| crystal | symmetry | case | theory | remark | result |
|---|---|---|---|---|---|
| Na5HCl4 | I4/mmm | (100) facet, 5.9 Å film | HSE06 | - | distance between the film's outermost nuclei 4.005 Å; shortest distance between two atoms 2.480 Å |
| Cr5S8 | C2/m | Se substituting for S (site 2 of 3), 1 in 16 | PBEsol | not the ground state | density of states within about 0.4 eV of the Fermi level 0.462 states/eV per atom; spin polarisation near the Fermi level 50.45 %; net spin moment of the cell 25.95 μB; largest spin moment on one atom 2.697 μB |
| ZrPtZn2 | F-43m | - | r2SCAN | - | lattice constant a 6.368 Å |
| L12 AuCu3 | Pm-3m | copper-site scandium, 1 in 24 | r2SCAN | - | density of states within about 0.4 eV of the Fermi level 0.302 states/eV per atom |
| RuNi4Al5 | C2/m | (100) facet, 5.9 Å film | r2SCAN | - | density of states within about 0.2 eV of the Fermi level 0.435 states/eV per atom |
| BeCdSSe | P3m1 | - | r2SCAN | - | hole mass (harmonic mean over directions) 0.446 m_e |
| Sr2Ir4SnSb3 | P-4m2 | neutral Sr vacancy, 30-atom cell | r2SCAN+SOC | - | density of states within about 0.4 eV of the Fermi level 0.527 states/eV per atom |
| W2Mo | C2/m | - | r2SCAN-L | - | density of states within about 0.4 eV of the Fermi level 0.494 states/eV per atom |
| Ca2AlBiO6 | P21/c | (010) facet, 11.1 Å film | MACE-MPA-0+D3(BJ) (machine-learned potential) | - | surface energy 1.22 J/m² |
| Nb8Co | I4/mmm | (100) facet, 19.2 Å film | r2SCAN | doubtful: the cells may be in different spin or electronic states, so their differences needn't come from the stated change | surface energy 2.65 J/m² |
| Ga3AlSb4 | C2221 | neutral Ga-on-Sb antisite (next to 2 Al and 2 Ga), 32-atom cell | LDA | doubtful | net spin moment of the cell 0.000 μB; largest spin moment on one atom 0.000 μB |
| α-TiCr2 | - | chromium-site zirconium, 1 in 16 | r2SCAN+rVV10 | - | substitution energy 1.72 eV |
| Cd5SSe4 | Cm | cadmium-site zinc (site 1 of 5), 1 in 15 | M08-HX | - | calculated widest gap near the Fermi level 4.062 eV; calculated gap between filled and empty levels 4.062 eV |
| Sc4CNO2 | I4/mmm | neutral oxygen vacancy, 40-atom cell | r2SCAN+rVV10 | - | density of states within about 0.4 eV of the Fermi level 0.207 states/eV per atom |
| Ba4GeBr4 | C2/m | (110) surface, 13.5 Å film | HSE06 | - | ionization potential 2.97 eV |
| VSn2 | I4/mcm | (101) surface, 6.2 Å film | HSE06 | - | calculated band gap 0.00 eV |
| MgNi3F8 | R-3m | two-dimensional (2D) nanosheet, 1 layer | r2SCAN+rVV10 | - | ionization potential 7.94 eV |
| Sr2SnS3 | C2/c | (100) surface, 12.6 Å film | PBEsol | - | mean distance to the nearest neighbour 2.844 Å; distance between the film's outermost nuclei 10.42 Å; shortest distance between two atoms 2.796 Å |
| RbK2Bi | P-6m2 | (11-20) facet, 12.4 Å film | PBEsol | - | electron affinity 2.45 eV |
| BaEu2NiO5 | Immm | (100) surface, 5.7 Å film | MACE-MPA-0 (machine-learned potential) | - | surface energy 1.22 J/m² |
| YBiO3 | R3c | oxygen-site bromine, 8.33% Br | HSE06 | - | lattice constant c 15.96 Å; mean distance from the doped site to its 4 nearest neighbours 3.012 Å; change in volume per atom 11.47 % |
| FeB-type TiSi | Pnma | - | LAK | - | density of states within about 0.4 eV of the Fermi level 0.354 states/eV per atom |
| MgHfAs2 | R3m | (11-20) facet, 3.8 Å film | HSE06 | - | electron affinity 4.24 eV |
| CoAl2Si2 | C2/m | (010) facet, 7.3 Å film | r2SCAN | - | mean distance to the nearest neighbour 2.321 Å; distance between the film's outermost nuclei 5.847 Å; shortest distance between two atoms 2.237 Å |
| TaCu2Co3Al3 | Amm2 | - | EAM (force field) | doubtful: it relaxed to a cell whose proportions differ from the given one's by over 8% | elastic Debye temperature 189.6 K |
| BaZnGa | Pnma | neutral zinc self-interstitial, 24-atom cell | r2SCAN+SOC | - | density of states within about 0.4 eV of the Fermi level 0.514 states/eV per atom |
| KAgCdS2 | P2/c | neutral sulfur self-interstitial, 30-atom cell, from the pure elements | PBEsol+D3(BJ) | doubtful: it includes the strain energy of another functional's geometry | formation energy -0.04 eV |
| Co4Ni | Immm | (001) facet, 12.2 Å film | r2SCAN | - | density of states within about 0.2 eV of the Fermi level 0.916 states/eV per atom; spin polarisation near the Fermi level -67.91 %; largest spin moment on one atom 1.961 μB |
| Mg2TiPd9 | P4/mmm | neutral palladium vacancy (site 2 of 4), 48-atom cell, from the pure elements | optB88-vdW | doubtful: it includes the strain energy of another functional's geometry | formation energy 1.15 eV |
| HgZn2Te3 | Pm | neutral zinc vacancy (site 3 of 4), 24-atom cell, from the pure elements | r2SCAN+D3(BJ)-ATM+SOC | - | formation energy 1.96 eV |
| Sc2Ti2CBi2 | I4/mmm | (001) surface, 7.4 Å film | PBEsol+DMFT | - | largest lasting moment of a d shell in the paramagnet 0.337 μB; largest instantaneous moment of a d shell 1.645 μB; mass enhancement of the quasiparticles 1.219 |
| AgSn2Se3 | Immm | (010) facet, 11.4 Å film | LDA | - | work function 4.51 eV |